Computed values

Migration of the I interstitial in orthorhombic titanium silicide (TiSi) (Pnma, orthorhombic) (I on a Si site with the Si atom pushed out at rest, highest saddle for 3D diffusion, I coordinated by 3 Si and 4 Ti, host Ti displaced from lattice sites) was studied in DFT (r2SCAN), where its vibrational energy ħω of I in the fixed host (lower of two modes across the path) equals 23 meV and its vibrational energy ħω of I in the fixed host (higher of two modes across the path) equals 34 meV.

Within DD-r²SCAN, an As atom occupying an Al lattice site in corundum (Al₂O₃) (total spin moment of 0 μB in the 0 charge state and 1 μB in the -1 charge state) (remark: such barriers missed their lab check, and real ones can be far lower) is found to have a Marcus capture barrier (electron capture at charge 0) of 0.05 eV.

An O atom (bonded to 1 Ga and 3 Zn; 3.24 Å from the defect) at an O vacancy with one H 2.2 Å away (charge -1; as H on metal; the missing O was bonded to 1 Ga and 3 Zn; the metals nearest to the vacant site are Zn at 1.5 Å, Zn at 1.9 Å, Zn at 2.1 Å, Ga at 2.3 Å and Ga at 3.4 Å) in gallium zinc oxide (amorphous, 1 Ga per 1 Zn) was studied in HSE06 on r²SCAN geometries (remark: such values missed their lab check; a learned potential made the glass; the structure isn't a minimum in HSE06; metals trap two of the electrons), where its quadrupole coupling C_Q of ¹⁷O equals -3.72 MHz.

Within HSE06 on r²SCAN geometries, an In atom (bonded to 5 O; 3.40 Å from the defect) at an O vacancy (charge +2; the missing O was bonded to 3 In; nearest metals In at 2.5 Å, In at 2.6 Å, In at 2.6 Å, In at 3.4 Å and In at 3.4 Å) in indium zinc oxide (amorphous, 5 In per 1 Zn) (remark: such values missed their lab check, which had only other elements; a learned potential made the glass) is found to have a quadrupole coupling C_Q of ¹¹⁵In of 257 MHz.

A P atom (bonded to 3 F, and to Cu of the surface) of intact adsorbed PF3 on bare (111)-oriented copper surface (at a coverage of 1.14/nm²) was studied in RPBE ΔSCF on r²SCAN+rVV10 geometries (remark: not checked against measurements), where its core-level P 2p3/2 binding-energy shift (relative to P bonded to 3 F in gaseous PF3, after adding the adsorbate-free surface's work function) equals -3.14 eV.

The etch step (*Si)3SiBr + HF(g) → (*Si)2SiBrF + *SiH (HF breaking the Si-Si back bond) on Si(111), with one Br on each top Si atom (1.15 nm² cell) was studied in RPBE//r²SCAN+rVV10 (remark: not checked against measurements; other bonds change too; the product probably lies well above its usual form), where its reaction energy (from the separated reactants to the product) equals 1.39 eV.

Within rev-vdW-DF2, the reaction MoH2(EtCp)2* → MoH2(EtCp)* + (EtCp)* on Mo(110) precovered with 1.7 (EtCp) per nm² (1.75 nm² cell) (remark: this method missed its lab check on clean surfaces' barriers; an adsorbate's ring lies on the surface, and has nearly left its metal; only an estimate, as no saddle converged) is found to have an activation barrier from the adsorbed reactant of 0.74 eV.

A complex of an O atom occupying a N lattice site and a B atom occupying an Al lattice site in aluminum nitride (AlN) (charge 0, spin 1/2, about Cs symmetry, nucleus: Al with 4 N at 1.87 to 1.92 Å, 3.09 Å from the atom with the most spin, mean of 2 alike) was studied in DD-PBE0 on HSE06 geometries (remark: the isotropic part lacks core polarization), where its isotropic ²⁷Al hyperfine coupling a equals 15.2 MHz and its axial ²⁷Al hyperfine coupling b (A∥ = a + 2b) equals 1.17 MHz.

An O atom (bonded to 3 In; to 4 In without the defect; 3.43 Å from the defect) at interstitial H (charge -1; as a hydroxyl; nearest metals In at 2.5 Å, In at 2.5 Å, In at 2.7 Å, Zn at 2.8 Å and In at 2.9 Å) in indium zinc oxide (amorphous, 1 In per 1 Zn) was studied in LAK on r²SCAN geometries (remark: such values missed their lab check; a learned potential made the glass; it may ionize in a larger cell; metals trap two of the electrons, and in HSE06 such forms are almost never as stable as charge +1), where its quadrupole coupling C_Q of ¹⁷O equals 3.42 MHz.

An O atom (bonded to 3 In; 2.92 Å from the defect) at an O vacancy holding one H (charge -1; as H on metal; the missing O was bonded to 3 In and 1 Ga; nearest metals Ga at 1.8 Å, In at 2.2 Å, In at 2.4 Å, In at 2.5 Å and Ga at 3.4 Å) in a-InGaZnO (In:Ga:Zn = 2:1:2) was studied in LAK on r²SCAN geometries (remark: such values missed their lab check; a learned potential made the glass; it may ionize in a larger cell; metals trap two of the electrons, and in HSE06 such forms are almost never as stable as charge +1), where its quadrupole coupling C_Q of ¹⁷O equals 5.44 MHz.

Within harmonic transition-state theory on RPBE//rev-vdW-DF2, the reaction SiCl2N(CH3)2* → N(CH3)2* + SiCl2* on Si-terminated Mo5Si3(110) is found to have a log10 of the forward rate constant in s⁻¹ (200 °C) of 10.4, a log10 of the forward rate constant in s⁻¹ (300 °C) of 11.1, a log10 of the forward rate constant in s⁻¹ (400 °C) of 11.5 and a log10 of the backward rate constant in s⁻¹ (300 °C, per site at unit coverages) of 4.6.

Within r²SCAN+rVV10, Sc/V co-doped orthorhombic Pbcn Hf₀.₅Zr₀.₅O₂ with 9.38% Sc and 9.38% V on the cation sites (zero stress, one Hf₁₃Zr₁₃Sc₃V₃O₆₄ special quasirandom structure (SQS)) (remark: not checked against measurements) is found to have a calculated band gap (counting any defect levels) of 2.48 eV.

A C atom (in C12H29O4Zr; bonded to H, O and 2 C; C-O 1.40 Å, C-C 1.52 Å; one of 3 alike) of reacted Zr(OiPr)4 (turned into C12H29O4Zr (with H from the slab, on O)) on OH-terminated α-cristobalite SiO₂(101) bearing 4.9 single Si–OH groups per square nanometer (at a coverage of 0.61/nm²) was studied in r²SCAN on r²SCAN+rVV10 geometries (remark: other products may be lower), where its Bader charge of C (ground state) equals 0.59 e, its Bader charge of C (with the core hole, counting its charge) equals -0.50 e, its adsorbate's gain of Bader electrons with the core hole (which overstates the charge transfer) equals 0.10 and its range of the initial-state C 1s shifts over the like atoms (highest less lowest) equals 0.22 eV.

polar Pca2₁ Hf₀.₂₅Zr₀.₇₅O₂ containing Ca on 6.25% of cation sites together with compensating O-site vacancies on 3.12% of O sites (zero stress, one Zr₂₃Hf₇Ca₂O₆₂ special quasirandom structure (SQS)) was studied in r²SCAN+rVV10, where its density equals 6.736 g/cm³ and its effective polar phonon frequency equals 299 cm-1.

Within r²SCAN+rVV10, a single Ir adatom at a B step (with a triangular microfacet) of Ag(111) (remark: this method missed its lab check on barriers; the adatom is metastable, as it's lower once it enters or rearranges the surface; functionals disagree on its spin) is found to have a hopping barrier on the upper terrace of 0.022 eV, a hopping barrier along the step's foot of 0.545 eV, a barrier for descending the step by a hop, from its upper edge of 0.642 eV, a Ehrlich-Schwoebel barrier by a hop (descent saddle less terrace saddle) of 0.605 eV, a barrier for descending the step by exchange, from its upper edge of 0.000 eV and a Ehrlich-Schwoebel barrier by exchange (descent saddle less terrace saddle) of -0.037 eV.

Within ωB97M-V//ωB97X-D3(BJ), the gas-phase abstraction Cu(hfac)(cod) + H → Cu(cyclo[CH2CH2CHCHCH2CHCHCH])(hfac) + H2 (cod: 1,5-cyclooctadiene, hfac: hexafluoroacetylacetonate) (remark: this method missed its lab check on activation energies) is found to have an activation enthalpy at 298 K (from separated reactants, doublet path) of 18.7 kJ/mol.

Sn_2 on clean RuO₂(110) (lowest-energy geometry found, no chemical reaction with the support) was studied in DFT (PBEsol) (remark: the same calculation in r2SCAN+rVV10 missed its lab check; the program warned about an electronic state; the slab's magnetism may be an artefact), where its binding energy per atom against free atoms (positive if bound) equals 4.08 eV.

A substitutional W impurity in cubic C (Fd-3m, cubic) (charge +1, spin 1/2, about D2d symmetry, nucleus: C with 4 C at 1.53 to 1.55 Å, 4.38 Å from the atom with the most spin, mean of 8 alike) was studied in r²SCAN on HSE06 geometries, where its net spin on the atom (in its Voronoi cell) equals 0.000 electrons.

A C atom (in a molecule with no bond to the surface; bonded to H, 2 C and Ru; one of 8 alike) of intact adsorbed Ru(EtCp)2 on HfO₂(-111) (monoclinic, hydroxylated, 2.3 terminal OH nm⁻² + 2.3 bridging OH nm⁻²) (at a coverage of 0.76/nm²) was studied in PBEsol ΔSCF on r²SCAN+rVV10 geometries (remark: its lab check passed, but had no case like this), where its core-level C 1s binding energy (from the vacuum level of the adsorbate-free surface, calibrated to one measured line) equals 289.62 eV.

Within hybrid DFT (HSE06), a complex of a Hf atom occupying a Si lattice site and a C atom occupying a Si lattice site in β-Si₃N₄ (P6₃/m, hexagonal) (charge +1, spin 1/2, about C1 symmetry, nucleus: C with 3 N at 1.34 to 1.39 Å, part of the defect, 2.67 Å from the atom with the most spin) is found to have an isotropic ¹³C hyperfine coupling a of 0.07 MHz, an axial ¹³C hyperfine coupling b (A∥ = a + 2b) of 0.77 MHz and a net spin on the atom (in its Voronoi cell) of 0.000 electrons.

Within r²SCAN+rVV10, ZrO₂ (orthorhombic, Pca21, polar) with 1.56% of the anions replaced by N and 1.56% by H (fully relaxed Zr₃₂O₆₂NH supercell) (remark: not checked against measurements) is found to have a Hill bulk modulus of 213 GPa and a Hill shear modulus of 108 GPa.

Within BEEF-vdW on rev-vdW-DF2 geometries, an ordered monolayer of the thiol C12H10S (R-SH → RS* + ½ H2, R = biphenyl-4-yl) on bare NiAl(110) (remark: not checked against measurements; a small difference, which magnifies errors) is found to have a reaction energy per added molecule (on going from 3.46 to 4.33 per nm², negative if favourable) of -1.8 eV.

layered hexagonal (held flat) AlN with Mg on 25% of the cation sites and Zr on 25% of the cation sites, with the dopants filling whole columns along c (fully relaxed Al₂₄Mg₁₂Zr₁₂N₄₈ supercell) was studied in DFT (r2SCAN) (remark: not checked against measurements), where its energy relative to the wurtzite phase equals 73.9 meV per formula unit.

TS-2 of aqueous OH⁻ attack, with N(CH₃)₄⁺, cleaving the Si–Ge bond in SiH₂(OH)-GeH₃, a SiGe cluster model (3 further explicit waters, etchant at 1 mol/L, its parts already together, associative path; at this point: Si-Ge breaks) was studied in ωB97M-V/SMD//B3LYP-D4, where its Si-Ge Wiberg bond order (bond to the leaving group) equals 0.57, its intrinsic atomic orbital charge on the central Si equals 1.15 e and its intrinsic atomic orbital charge on the leaving Ge equals -0.13 e.